DFT results

r2SCAN run on Ag3BiSe4 (I-42m) finished: lowest zone-center optical phonon frequency (negative if imaginary) = 26.71 cm⁻¹